## SrMg(SO₄)₂ [R3̄]
r2SCAN meta-GGA results
vibrational free energy F_vib at T = 50 K: 92 meV per atom
vibrational free energy F_vib at T = 100 K: 91 meV per atom
vibrational free energy F_vib at T = 200 K: 82 meV per atom
vibrational free energy F_vib at T = 298 K: 67 meV per atom
vibrational free energy F_vib at T = 600 K: -11 meV per atom
vibrational free energy F_vib at T = 1000 K: -165 meV per atom

## calcium platinum arsenide CaPtAs [I4₁md]
r2SCAN meta-GGA results
vibrational free energy F_vib at T = 50 K: 24 meV per atom
vibrational free energy F_vib at T = 100 K: 19 meV per atom
vibrational free energy F_vib at T = 200 K: -5 meV per atom
vibrational free energy F_vib at T = 298 K: -41 meV per atom
vibrational free energy F_vib at T = 600 K: -193 meV per atom
vibrational free energy F_vib at T = 1000 K: -455 meV per atom

## strontium calcium selenide SrCa₂Se₃ [P3̄m1]
r2SCAN+rVV10 results
vibrational free energy F_vib at T = 50 K: 26 meV per atom
vibrational free energy F_vib at T = 100 K: 22 meV per atom
vibrational free energy F_vib at T = 200 K: 1 meV per atom
vibrational free energy F_vib at T = 298 K: -32 meV per atom
vibrational free energy F_vib at T = 600 K: -175 meV per atom
vibrational free energy F_vib at T = 1000 K: -424 meV per atom

## nickel palladium silicide NiPd₃Si₄ [P2₁/m]
r2SCAN meta-GGA results
vibrational free energy F_vib at T = 50 K: 40 meV per atom
vibrational free energy F_vib at T = 100 K: 38 meV per atom
vibrational free energy F_vib at T = 200 K: 24 meV per atom
vibrational free energy F_vib at T = 298 K: 0.0 meV per atom
vibrational free energy F_vib at T = 600 K: -115 meV per atom
vibrational free energy F_vib at T = 1000 K: -326 meV per atom

## Ba₂CdB₆O₁₂ [R3̄]
r2SCAN meta-GGA results
vibrational free energy F_vib at T = 50 K: 106 meV per atom
vibrational free energy F_vib at T = 100 K: 104 meV per atom
vibrational free energy F_vib at T = 200 K: 94 meV per atom
vibrational free energy F_vib at T = 298 K: 79 meV per atom
vibrational free energy F_vib at T = 600 K: 3 meV per atom
vibrational free energy F_vib at T = 1000 K: -146 meV per atom

## HfGeO4 [I41/a]
r2SCAN meta-GGA results
vibrational free energy F_vib at T = 50 K: 77 meV per atom
vibrational free energy F_vib at T = 100 K: 75 meV per atom
vibrational free energy F_vib at T = 200 K: 68 meV per atom
vibrational free energy F_vib at T = 298 K: 54 meV per atom
vibrational free energy F_vib at T = 600 K: -22 meV per atom
vibrational free energy F_vib at T = 1000 K: -177 meV per atom

## titanium tin oxide TiSn₂O₆ [P4₂/mnm]
r2SCAN meta-GGA results
vibrational free energy F_vib at T = 50 K: 71 meV per atom
vibrational free energy F_vib at T = 100 K: 70 meV per atom
vibrational free energy F_vib at T = 200 K: 63 meV per atom
vibrational free energy F_vib at T = 298 K: 49 meV per atom
vibrational free energy F_vib at T = 600 K: -29 meV per atom
vibrational free energy F_vib at T = 1000 K: -188 meV per atom

## Ga4SiO8 [C2/m]
r2SCAN meta-GGA results
vibrational free energy F_vib at T = 50 K: 80 meV per atom
vibrational free energy F_vib at T = 100 K: 79 meV per atom
vibrational free energy F_vib at T = 200 K: 72 meV per atom
vibrational free energy F_vib at T = 298 K: 60 meV per atom
vibrational free energy F_vib at T = 600 K: -13 meV per atom
vibrational free energy F_vib at T = 1000 K: -162 meV per atom